{"compound": "adsorbate-free Mo (110) facet", "system": "surface Mo atom (bonded to 10 Mo, and to 2 C of the adsorbate; 0.1 Å above the adsorbate-free surface's top heavy atom) beside intact adsorbed PhSH, surface concentration Γ = 0.89 nm⁻²", "method": "r2SCAN on r2SCAN+rVV10 geometries", "remark": "at best metastable, as a reacted form is lower", "ground-state Bader charge of Mo [e]": 0.24, "Bader charge of Mo with the core hole (hole charge included) [e]": -0.21}